DFT results

bimolecular gas-phase insertion step SiCl2 + ZrF4 → Zr(SiCl2F)F3 | CCSD(T)//ωB97X-D3(BJ) (remark: the same calculation in ωB97M-V missed its lab check on transition metals' reaction enthalpies) | enthalpy of reaction at 298 K -58.7 kJ/mol
the gas-phase reaction BHBr2 → BHBr + Br | optB88-vdW//PBE0-D3(BJ) (remark: not checked against measurements) | reaction enthalpy at 298 K 418.3 kJ/mol
gas-phase reaction W(C6H6)2 → W(cyclo[CCHCHCHCHCH])(C6H6) + H | r2SCAN+rVV10//PBE0-D3(BJ) (remark: not checked against measurements) | reaction enthalpy at 298 K 386.9 kJ/mol
gas-phase reaction TeBr2 + H2O → TeBr(OH) + HBr | CCSD(T)//PBE0-D3(BJ) (remark: not checked against measurements) | reaction enthalpy at 298 K 68.7 kJ/mol
gas-phase reaction Ru(thd)2(CO)2 + NH3 → Ru(NH2)(thd)(CO)2 + Hthd, thd: 2,2,6,6-tetramethyl-3,5-heptanedionato | r2SCAN-D4//PBE0-D3(BJ) (remark: not checked against measurements) | reaction enthalpy at 298 K 140.3 kJ/mol
gas-phase reaction Ti(NEtMe)(OMe)3 → TiH(OMe)3 + MeN=CHMe | PBE0-D3(BJ) (remark: not checked against measurements) | reaction enthalpy at 298 K 174.8 kJ/mol | ΔS of reaction at T = 298 K and p = 1 bar 167 J/(mol K)
gas-phase reaction ZrCp2(NMe2)2 → ZrCp2H(NMe2) + MeN=CH2 | CCSD(T)//PBE0-D3(BJ) (remark: not checked against measurements) | reaction enthalpy at 298 K 149.2 kJ/mol
gas-phase reaction Al(N(CH3)2)2(dmap) → Al(CH3N(CH3)CH2CH(CH2)O)(N(CH3)2) + HN(CH3)2, dmap: 1-dimethylamino-2-propoxide | r2SCAN-D4//PBE0-D3(BJ) (remark: not checked against measurements) | reaction enthalpy at 298 K 207.2 kJ/mol
gas-phase reaction SiMe(NMe2)3 + H2O → SiMe(NMe2)2(OH) + HNMe2 | PBE0-D3(BJ) (remark: not checked against measurements) | reaction enthalpy at 298 K -40.6 kJ/mol | ΔS of reaction at T = 298 K and p = 1 bar 28 J/(mol K)
gas-phase reaction Ru(cod)(CO)3 → Ru(CO)3 + cod, cod: 1,5-cyclooctadiene | r2SCAN-D4//PBE0-D3(BJ) (remark: not checked against measurements) | reaction enthalpy at 298 K 244.7 kJ/mol
gas-phase reaction YF3 + NH3 → YF2(NH2) + HF | PBE0-D3(BJ) (remark: not checked against measurements) | reaction enthalpy at 298 K 123.5 kJ/mol | ΔS of reaction at T = 298 K and p = 1 bar 2 J/(mol K)
the gas-phase ligand exchange MoCl4 + Si2H6 → MoHCl3 + SiH3SiH2Cl | PW6B95-D3(BJ)//ωB97X-D3(BJ) (remark: not checked against measurements) | enthalpy of reaction at 298 K 24.5 kJ/mol
homogeneous gas reaction WCl6 + SiH3 → WCl5 + SiH3Cl (abstraction route) | ωB97M-V//ωB97X-D3(BJ) (remark: this method missed its lab check on transition metals' reaction enthalpies; strong spin-orbit coupling is left out) | enthalpy of reaction at 298 K -270.7 kJ/mol | Gibbs free energy of reaction at 100 °C and 1 bar -279.9 kJ/mol | Gibbs free energy of reaction at 200 °C and 1 bar -282.1 kJ/mol | Gibbs free energy of reaction at 300 °C and 1 bar -284.2 kJ/mol | Gibbs free energy of reaction at 400 °C and 1 bar -286.2 kJ/mol
gas-phase protolysis MoH2Cp2 + HCl → MoH2CpCl + CpH | PW6B95-D3(BJ)//ωB97X-D3(BJ) (remark: the same calculation in ωB97M-V missed its lab check on transition metals' reaction enthalpies) | enthalpy of reaction at 298 K 130.9 kJ/mol
gas-phase ligand exchange Sn(N(CH3)2)4 + AlH3 → SnH(N(CH3)2)3 + AlH2(N(CH3)2) | ωB97M-V//ωB97X-D3(BJ) (remark: not checked against measurements) | enthalpy of reaction at 298 K -95.3 kJ/mol | Gibbs free energy of reaction at 100 °C and 1 bar -108.3 kJ/mol | Gibbs free energy of reaction at 200 °C and 1 bar -112.6 kJ/mol | Gibbs free energy of reaction at 300 °C and 1 bar -117.1 kJ/mol | Gibbs free energy of reaction at 400 °C and 1 bar -121.6 kJ/mol
the gas-phase reaction Hf(N(CH3)2)3Cp → Hf(N(CH3)2)2(CH3N)Cp + CH3 | RPBE//PBE0-D3(BJ) (remark: not checked against measurements) | reaction enthalpy at 298 K 260.4 kJ/mol
gas-phase reaction AlCl3 + NH3 → AlCl2(NH2) + HCl | ωB97M(2)//PBE0-D3(BJ) (remark: not checked against measurements) | reaction enthalpy at 298 K 49.2 kJ/mol
the gas-phase reaction SiH2(NMe2)2 + H2O → SiH(NMe2)2(OH) + H2 | ωB97M-V//PBE0-D3(BJ) | reaction enthalpy at 298 K -103.8 kJ/mol | ΔGr at 298 K and 1 bar -96 kJ/mol | ΔGr at 500 K and 1 bar -91 kJ/mol | ΔGr at 700 K and 1 bar -87 kJ/mol
gas-phase reaction Al(Me-amd)(C2H5)2 → Al(Me-amd) + CH3CH2CH2CH3, Me-amd: N,N'-dimethylacetamidinate | CCSD(T)//PBE0-D3(BJ) (remark: not checked against measurements) | reaction enthalpy at 298 K 144.5 kJ/mol
gas-phase reaction Co(tmeda)Cl2 → Co(CH3N(CH2)CH2CH2N(CH3)CH3)Cl + HCl, tmeda: tetramethylethylenediamine | optB88-vdW//PBE0-D3(BJ) (remark: not checked against measurements; a ground state's spin is unsure) | reaction enthalpy at 298 K 235.0 kJ/mol
the gas-phase reaction Si(OMe)4 → SiH(OMe)3 + HCHO | ωB97M-V//PBE0-D3(BJ) (remark: not checked against measurements) | reaction enthalpy at 298 K 207.7 kJ/mol | ΔGr at 298 K and 1 bar 156 kJ/mol | ΔGr at 500 K and 1 bar 120 kJ/mol | ΔGr at 700 K and 1 bar 84 kJ/mol
gas-phase reaction CH3NC(CH3)NCH2 → CH3NCCH2 + CH2NH | ωB97M(2)//PBE0-D3(BJ) (remark: not checked against measurements) | reaction enthalpy at 298 K 129.6 kJ/mol
gas-phase reaction AlH(CH3)F → AlHF + CH3 | PBE0-D3(BJ) (remark: not checked against measurements) | reaction enthalpy at 298 K 335.7 kJ/mol | molar reaction entropy at 298 K, 1 bar 142 J/(mol K)
gas-phase reaction Sb(SiMe3)3 + NH3 → Sb(SiMe3)2(NH2) + SiHMe3 | ωB97M-V//PBE0-D3(BJ) (remark: not checked against measurements) | reaction enthalpy at 298 K 80.3 kJ/mol | ΔGr at 298 K and 1 bar 67 kJ/mol | ΔGr at 500 K and 1 bar 57 kJ/mol | ΔGr at 700 K and 1 bar 46 kJ/mol
gas-phase reaction In(NEt2)3 → In(NHEt)(NEt2)2 + C2H4 | PBE0-D3(BJ) (remark: not checked against measurements) | reaction enthalpy at 298 K 90.0 kJ/mol | ΔS of reaction at T = 298 K and p = 1 bar 169 J/(mol K)
gas-phase reaction Al(CH3CH(CH2)CH3)2(CH3O) → Al(CH3CH(CH2)CH3)2 + CH3O | ωB97M(2)//PBE0-D3(BJ) (remark: not checked against measurements) | reaction enthalpy at 298 K 487.7 kJ/mol
gas-phase reaction MoO2I → MoOI + O | RPBE//PBE0-D3(BJ) (remark: not checked against measurements) | reaction enthalpy at 298 K 638.3 kJ/mol
the gas-phase reaction NH2CH2CH2NH2 → CH2CH2NH2 + NH2 | r2SCAN-D4//PBE0-D3(BJ) (remark: not checked against measurements) | reaction enthalpy at 298 K 327.5 kJ/mol
homogeneous gas reaction in which HfI4 and SiH2Cl2 swap ligands to yield HfClI3 and SiH2ClI | r2SCAN-D4//ωB97X-D3(BJ) (remark: not checked against measurements) | enthalpy of reaction at 298 K -0.6 kJ/mol
the gas-phase ligand exchange BBr3 + AlH(CH3)2 → BHBr2 + Al(CH3)2Br | PW6B95-D3(BJ)//ωB97X-D3(BJ) (remark: not checked against measurements) | enthalpy of reaction at 298 K -109.2 kJ/mol
gas-phase reaction GeH3(SiH3) → GeH2 + SiH4 | PBE0-D3(BJ) (remark: not checked against measurements) | reaction enthalpy at 298 K 178.3 kJ/mol | ΔS of reaction at T = 298 K and p = 1 bar 133 J/(mol K)
the gas-phase reaction WOI → WI + O | r2SCAN+rVV10//PBE0-D3(BJ) (remark: not checked against measurements) | reaction enthalpy at 298 K 726.5 kJ/mol